DFT results

## OH-terminated AlN(0001) with H2O replacing OH on one in four of the top Al atoms, surface Al atom (bonded to 3 N, and to O of the adsorbate; 1.8 Å below the adsorbate-free surface's top heavy atom) beside reacted acetic acid (split into C2H3O2 (on Al) and H (on O)), surface coverage 1.00 nm⁻²
HSE06 ΔSCF on r2SCAN+rVV10 geometries results
remark: its lab check passed, but had no case like this; the slab has an unscreened polarization field; the surface is metastable, as it has a lower form; the slab's own field lowers the top's lines by roughly 0.55 eV against the substrate's; its calibration, in a metal, may not carry over; other products may be lower
core-level Al 2p3/2 binding energy (from the vacuum level of the adsorbate-free surface, calibrated to one measured line): 78.68 eV

## bare a-Al2O3, surface Al atom (bonded to 3 O, and to Cl of the adsorbate; 0.5 Å below the adsorbate-free surface's top heavy atom) beside intact adsorbed AlCl3, surface coverage 0.90 nm⁻²
PBEsol ΔSCF on r2SCAN+rVV10 geometries results
remark: its lab check passed, but had no case like this; one small patch, and a learned potential made the glass; partly dissociated, with a bond stretched by over 18%; its calibration, in a metal, may not carry over; a bond of the surface opens
core-level Al 2p3/2 binding energy (from the vacuum level of the adsorbate-free surface, calibrated to one measured line): 80.52 eV